Simulation summary

LDA run on Ti3VMo4Pd4 (space group I4mm) (remark: doubtful: it includes the strain energy of another functional's geometry) finished: excess enthalpy over a mechanical mixture of P4/nmm VMoPd and P4/nmm TiMoPd = -1.702 meV atom⁻¹